DFT results

Calculations on Sr2CaLaIr in No. 123 with r2SCAN meta-GGA yield a V/N of 40.5 Å3/atom.

With GGA-PBEsol, we obtain for Ba3P2Se8 in No. 166 a V/N of 28.1 Å3/atom.

With mBEEF, we obtain for Hf3TiIr4 in No. 44 a V/N of 16.2 Å3/atom.

With DFT-LDA, we obtain for AuPAs in No. 156 a V/N of 17.2 Å3/atom.

Calculations on Mg2Hg2TeSe3 in No. 8 with HSE06 hybrid DFT yield a V/N of 29.4 Å3/atom.

Calculations on Ta6MoW3 in No. 38 with HSE06 hybrid DFT yield a V/N of 17.0 Å3/atom.

Calculations on Sr2Pt3Ge in No. 166 with MACE-MPA-0 (machine-learned potential) yield a V/N of 20.4 Å3/atom.

Calculations on Ge3C in No. 160 (-1.5% [11-20] uniaxial strain) with PET-OMat-S (machine-learned potential) yield a V/N of 17.5 Å3/atom.

Calculations on Ti2Sn3S7Se3 in No. 156 (+1.5% [11-20] uniaxial strain) with HSE06+D3(BJ) yield a V/N of 21.4 Å3/atom.

Calculations on Ta4Au in No. 69 (-1% biaxial strain parallel to (010)) with GGA-PBEsol yield a V/N of 17.3 Å3/atom.

With r2SCAN meta-GGA, we obtain for Mg4Nb2PdAu5 in No. 139 a V/N of 17.1 Å3/atom.

With DFT-LDA, we obtain for gallium sesquitelluride (Ga2Te3) in No. 9 a V/N of 29.6 Å3/atom.